First-principles data

When the gas-phase dissociative electron attachment e⁻ + TaCl2(OEt) → TaCl(OEt)⁻ + Cl is calculated with r2SCAN-D4//ωB97X-D3(BJ) (remark: not checked against measurements; a ground state's spin is unsure), the thermochemical onset at 0 K is 4.21 eV.
When AlH₃Cl* → AlH₃* + Cl* on Cu(111) is calculated with harmonic transition-state theory on RPBE//rev-vdW-DF2, the log₁₀ of the forward rate constant k_f (s⁻¹) at 200 °C is 4.3, the log₁₀ of the forward rate constant k_f (s⁻¹) at 300 °C is 5.8, the log₁₀ of the forward rate constant k_f (s⁻¹) at 400 °C is 6.9 and the log10 of the reverse rate coefficient in s⁻¹ per surface site at 300 °C, for unit coverages of the reacting species is 11.8.
We ran rev-vdW-DF2//r2SCAN+rVV10 on the reaction Al(hfac)2* + F* → Al vacancy + AlF(hfac)2(g) at a top Al atom (originally bonded to 5 F) on α-AlF₃ (112̄0) (surface area of 1.39 nm² per cell) (remark: not checked against measurements; a state may be metastable) and found that its desorption energy of the volatile etch product is 4.00 eV.
When the reaction H* + H* → H2(g) (recombinative desorption) with one atom from each of two neighbouring top atoms that aren't dimerised (GeH-H and GeH-H) on H-covered Si(001)-2×1, with its top three layers of Ge (A = 2.36 nm² per surface cell) is calculated with r2SCAN+rVV10, the transition-state interatomic distance of the H–H bond made in the reaction is 0.76 angstrom, the transition-state interatomic distance of the Ge–H bond broken in the reaction, smaller of two values is 2.55 angstrom, the R(Ge-H) in the transition-state geometry, longer of the two bonds broken is 2.59 angstrom and the lower bound on the imaginary mode frequency at the first-order saddle point is 372 cm⁻¹.
We ran DFT-HSE06 on the H–H complex (Hᵢ–Hᵢ) in gallium(III) nitride (GaN) (energetically preferred configuration in each charge state) (remark: not checked against measurements) and found that its P_min (q = 0), lowest principal value of the elastic dipole tensor P_ij (P > 0 for expansion) is 5.0 eV, its middle principal value of the elastic dipole tensor P_ij at q = 0 (positive = expands the crystal) is 6.6 eV and its highest principal component of the elastic dipole tensor, P_max (charge state 0, positive for expansion of the host) is 6.6 eV.
We ran r2SCAN+rVV10 on B₂H₆ adsorbed on silicon (100)-(2×1) with one OH and one H on every dimer, the OH groups lined up on the same side of the row (non-dissociative adsorption, θ = 0.85 nm⁻²) and found that its nearest nonbonded approach of adsorbate H to surface H is 1.84 angstrom and its largest change in B-H bond length on adsorption is 0.007 angstrom.
We ran B3LYP-D4/C-PCM on the second transition state in the aqueous cleavage of the Ge-O bond of Ge(OH)3-OSiH3 (a cluster model of SiGe's oxide) by HF (3 further explicit waters, etchant at 1 mol/L, associative path; at this point: H transfer) and found that its distance between the central Ge and the leaving O is 1.946 angstrom and its magnitude of the imaginary frequency ν‡ is 477 cm⁻¹.
When tris(acetylacetonato)iridium adsorbed on a full inhibitor layer of (dimethylamino)trimethylsilane (bound by SiMe3(NMe2) + H* → SiC3H9* + C2H7N; 0.7 per nm²) on methylated a-SiO₂ (SiOCH model) with 2.8 Si-CH₃ and 1.4 OH per nm² (A = 1.45 nm² per cell) is calculated with transition-state theory on HSE06-D3(BJ)//r2SCAN+rVV10 (remark: not checked against measurements; crowded by its periodic images; one patch of a glass that a learned potential made; the slab may have a lower form; with estimated vibrations), the molecular desorption activation energy from the local Arrhenius slope at 250 °C is 1.05 eV, the log10 of the rate coefficient for molecular desorption in s⁻¹ at 150 °C is 6.4, the log10 of the rate coefficient for molecular desorption in s⁻¹ at 250 °C is 8.8 and the log10 of the rate coefficient for molecular desorption in s⁻¹ at 350 °C is 10.4.
When the gas-phase electron-impact dissociative ionization e + WCl₅(OH) → WCl₄(OH)⁺ + Cl + 2e is calculated with PBE0-D3(BJ)//ωB97X-D3(BJ) (remark: not checked against measurements), the thermochemical onset at 0 K is 10.47 eV.
When rutile TiO2 with 1 Er for Ti and 1 F for O in 8 formula units (lowest arrangement found, stress-free, space group Cm, the ideal rutile cell's axes a ≤ b, single domain at 0 K and fixed strain) is calculated with r2SCAN+rVV10 with PBEsol's Born charges and ε∞ (remark: this method missed its lab check; the cell is polar, so this may be a frozen ferroelectric's response; undoped rutile TiO2 comes out much too soft), the smallest principal value of the zero-frequency dielectric tensor is 59.2, the intermediate principal static dielectric constant is 80.7 and the static dielectric constant κ along the highest-permittivity principal axis is 105.
We ran r2SCAN+rVV10 on the reaction B2H6(g) → BH3* + BH3(g) (dissociative adsorption; one BH3 stays on the Si atom) at the two atoms of one dimer (bare Si and bare Sb) on otherwise H-covered Si(001)-2×1 (2.36 nm² cell) (remark: other bonds change too; the surface rearranged as it relaxed) and found that its zero-point vibrational energy (ZPVE) correction to the reaction energy between separated reactants and separated products is -0.27 eV.
We ran DFT-r2SCAN on a Si antisite on the Co site in B20 cobalt monosilicide (P2₁3) (remark: not checked against measurements) and found that its Ω_rel is 5.6 Å3, its rate of change of formation energy with (001) in-plane biaxial tensile strain is -106 meV/% and its strain coefficient of the formation energy for uniaxial stress along [100], tension positive is -38 meV/%.
We ran r2SCAN+rVV10 on the reaction O-H* + Hf(NMe2)4 → O-Hf(NMe2)3* + HNMe2 (Hf(NMe2)4 = tetrakis(dimethylamido)hafnium) at a full inhibitor layer of butylphosphonic acid (bound by BuPO3H2 + OH* → PC4H10O3* + H2O; 5.4 per nm²), less one molecule per cell, on amorphous Al2O3 with 7.2 OH per nm² (1.11 nm² cell) (remark: not checked against measurements; from a constrained structure, not a true saddle; one patch of a glass that a learned potential made; the reference layer relaxed to a lower form; the slab has a lower form) and found that its apparent activation energy relative to the separated reactants is 4.71 eV and its reaction barrier from the adsorbed state is 5.62 eV.
We ran RPBE//rev-vdW-DF2 on the reaction Ru(CH3)Cp(CO)2(g) + 6 (CH3)2NNH2(g) → Ru(s) + 6 CH3NCH2(g) + 6 HCN(g) + 2 CO(g) + 10 H2(g) (remark: this method missed its lab check, putting depositions too far uphill) and found that its electronic energy of reaction is 9.84 eV, its reaction free energy at 200 °C with each gas at 1 bar is -4.88 eV, its reaction free energy at 300 °C with each gas at 1 bar is -7.32 eV and its reaction free energy at 400 °C with each gas at 1 bar is -9.79 eV.
We ran r2SCAN with HSE06 band edges on Co substituting for Y in YAl₃N₄ (Cm) (ordered phase of the alloy, optimal growth conditions for incorporation, chemical potentials of 0 eV (Co) and -2.89 eV (Y) relative to their elemental references) (remark: the host itself is unstable; the chemical potentials are unsure; an unsure finite-size correction; not checked against measurements) and found that its formation energy at the VBM for charge state +4 is -0.97 eV.
We ran HSE06 ΔSCF on r2SCAN+rVV10 geometries on an F atom (bonded to W, and to Hf of the surface) of intact adsorbed WF6 on a-HfO₂ (6.7 OH/nm²) (0.84 nm⁻² coverage) (remark: not checked against measurements; one small patch, and a learned potential made the glass; partly dissociated, with a bond stretched by over 18%; a bond of the surface opens) and found that its F 1s core-level shift (CLS) from the line of F bound to W in gas-phase WF₆ is -4.09 eV.
We ran ωB97M-V/SMD//B3LYP-D4 with 12 explicit outer waters and a learned potential's vibrations on the aqueous conversion of [TaO(C6H4NO2)(OH)2(H2O)] (octahedral, singlet, ligand bound by 1 carboxyl O and 1 ring N) to [Ta(C6H4NO2)(OH)4] (octahedral, singlet, ligand bound by 1 carboxyl O and 1 ring N) (balanced by liquid water; ligand, in any protonation state: picolinate) (remark: not checked against measurements; unsure by about 10 kJ/mol) and found that its standard Gibbs free energy change at 25 °C is 12.0 kJ mol⁻¹.
When V_O near an interface of HfO₂/SiO₂/Si(001) (in a-HfO₂, 2.7 Å from interface 2, the first SiO₂–HfO₂ interface, 3-fold Hf-coordinated site) is calculated with DFT-HSE06 (remark: one site in one model), the total spin moment in charge state 0 is 0.00 Bohr magnetons and the shortest Hf–Hf internuclear distance across the vacancy with defect charge q = 0 is 3.23 angstrom.
When the reaction Mo((CH3)3CN)2(N(CH3)2)2(g) → Mo(s) + 2 CH3C(CH2)CH3(g) + 4 HCN(g) + 5 H2(g) is calculated with r2SCAN+rVV10//rev-vdW-DF2 (remark: this method missed its lab check, putting depositions too far uphill), the electronic energy of reaction is 9.75 eV, the reaction free energy at 200 °C with each gas at 1 bar is 1.42 eV, the reaction free energy at 300 °C with each gas at 1 bar is -0.01 eV and the reaction free energy at 400 °C with each gas at 1 bar is -1.44 eV.
When a Zn atom (with a share of the trapped electrons; neighbours O at 1.95 and 1.96 Å; nearest metal In at 2.72 Å; 1.53 Å from the defect) at an O vacancy holding one H (charge -1; as H on metal; the missing O was bonded to 1 In and 3 Zn; nearest metals Zn at 1.5 Å, Zn at 2.0 Å, Zn at 2.1 Å, In at 2.1 Å and In at 3.5 Å) in amorphous In-Zn oxide (In:Zn = 1:3) is calculated with DFT-r2SCAN (remark: not checked against measurements; a learned potential made the glass; it may ionize in a larger cell; metals trap two of the electrons, and in HSE06 such forms are almost never as stable as charge +1; without the cell's charged background, about 0.2 eV higher per unit of positive charge; with the core hole its sign may differ), the Zn 1s BE shift (initial state only) vs. mean Zn BE of the defect-free film is 1.14 eV and the initial-state contribution to the Zn 1s binding energy shift, referenced to the same atom with no defect present is 0.50 eV.
When an O atom (bonded to 1 In, 1 Ga and 1 Zn; 3.45 Å from the defect) at interstitial H (charge -1; as a hydroxyl; nearest metals Ga at 2.5 Å, Ga at 2.5 Å, Ga at 2.8 Å, Ga at 2.9 Å and In at 3.0 Å) in amorphous form of InGaZnO₄ is calculated with LAK on r2SCAN geometries (remark: such values missed their lab check; a learned potential made the glass; metals trap two of the electrons, and in HSE06 such forms are almost never as stable as charge +1; includes a lasting rearrangement of the glass), the NQCC C_Q for ¹⁷O is 4.84 MHz.
We ran r2SCAN+rVV10 on pseudomorphic Os on Ni(110) (3 monolayers) and found that its electron work function is 5.40 eV, its shortest bond from the contact layer to a substrate Ni atom is 2.51 angstrom, its net atomic charge from Bader analysis, per first-layer atom is -0.10 e, its absolute value of the Hirshfeld-projected spin moment per atom, top layer is 0.03 Bohr magnetons and its surface d-band center vs. E_F, top layer is -1.88 eV.
When Te substituting for C in zinc blende silicon carbide (1×10²⁰ cm⁻³ of defects in the +2 charge state, neglecting phonon-carrier scattering) is calculated with HSE06 (partly with r2SCAN force constants) + T-matrix and Boltzmann transport (remark: the same calculation in r2SCAN missed its lab check on dopants that give free carriers; may not be converged in the phonon mesh), the lattice thermal conductivity at 300 K with defect scattering from the mass difference only is 193 W/(m·K).
When Cl at an interstitial site in silicon carbodiimide nitride (Si₂CN₄) (Aea2) is calculated with DFT-HSE06 (remark: a lower state may be missing; this method missed its lab check on levels), the zero-phonon line for electron capture in charge state 0 is 4.03 eV, the d_FC (electron capture, initial charge state 0) is 1.37 eV, the average phonon energy for electron capture in charge state 0 is 73 meV, the classical activation energy for non-radiative electron capture by a centre of charge 0 is 1.28 eV, the PL peak position for radiative electron capture by the 0 charge state is 2.66 eV and the emission bandwidth at 300 K for electron capture by a center of charge 0 is 0.79 eV.
We ran DFT-r2SCAN on an O atom (bonded to 3 In and 1 Ga at 1.93 to 2.31 Å) in In-Ga-Zn oxide (amorphous, 3:1:2 metal atomic ratio) (pristine, quenched model 5) (remark: such values missed their lab check; a learned potential made the glass) and found that its NQCC C_Q for ¹⁷O is -2.61 MHz and its asymmetry parameter of the nuclear quadrupole interaction is 0.57.
When isopropanol adsorbed on a-Si₃N₄ with 4.3 NH₂/nm² and 4.3 NH/nm² (1.16 nm² supercell, gas pressure 10 Pa) is calculated with transition-state theory on r2SCAN+rVV10 (remark: not checked against measurements; one patch of a glass that a learned potential made; the slab has a lower form), the log10(equilibrium coverage) of the molecularly adsorbed species at 250 °C, as a fraction of sites and with reactions neglected is -4.6.
We ran ωB97M-V//ωB97X-D3(BJ) on the gas-phase dissociative ionization e⁻ + GeMe2Br2 → GeMe2Br⁺ + Br + 2 e⁻ (remark: not checked against measurements) and found that its thermochemical onset at 0 K is 10.40 eV.
We ran PBE0-D3(BJ) on the gas-phase reaction ZnMe(NEtMe) → Zn(NEtMe) + Me and found that its initial-state Zn-C bond length for the ligand that is lost is 1.911 angstrom, its total Wiberg-Mayer bond order to the leaving ligand is 0.64, its relaxed stretching force constant of the bond being broken is 242 N/m, its q_Bader(LG), reactant (LG = leaving group) is -0.37 e and its electronic dissociation energy to frozen fragments is 360 kJ mol⁻¹.
We ran LAK on r2SCAN geometries on an In atom (bonded to 5 O; 3.04 Å from the defect) at interstitial H (charge +1; as a hydroxyl; nearest metals Ga at 2.5 Å, Zn at 2.6 Å, In at 2.8 Å, In at 2.8 Å and In at 3.0 Å) in In-Ga-Zn oxide (amorphous, 2:2:1 metal atomic ratio) (remark: such values missed their lab check, which had only other elements; a learned potential made the glass; the sign means little, as η is near 1) and found that its QCC C_Q for In-115 is -110 MHz.
We ran r2SCAN+rVV10 on perovskite SrTiO3 with 3 Ba for Sr in 4 formula units (lowest arrangement found, (110) film clamped to the lattice of SrRuO3, space group Pmm2) (remark: not checked against measurements; for one orientation of the dopants) and found that its largest oxygen shift from the ideal position is 0.04 angstrom.
We ran binary-encounter-Bethe (BEB) theory on Hartree-Fock orbitals with an ωB97M-V threshold on gaseous FeF3 (name: iron trifluoride) (remark: not checked against measurements; Hartree-Fock's electronic state may differ from DFT's) and found that its total electron-impact ionization cross section at the peak is 5.69 Å² and its peak position of the electron-impact ionization cross section is 125 eV.
When P substituting for In in indium(III) nitride (InN) (1×10²⁰ cm⁻³ of defects in the +2 charge state, neglecting phonon-carrier scattering) is calculated with PBEsol (partly with r2SCAN force constants) + T-matrix and Boltzmann transport (remark: the same calculation in r2SCAN missed its lab check on dopants that give free carriers; the defect's scattering is probably a little low; the host's gap nearly or wholly closes in this functional), the average phonon-defect scattering rate at 0.5 THz is 0.017 ns⁻¹, the average phonon-defect scattering rate at 1 THz is 0.29 ns⁻¹, the average phonon-defect scattering rate at 1.5 THz is 1.8 ns⁻¹, the average phonon-defect scattering rate at 2 THz is 7.9 ns⁻¹, the average phonon-defect scattering rate at 3 THz is 56 ns⁻¹ and the average phonon-defect scattering rate at 4 THz is 83 ns⁻¹.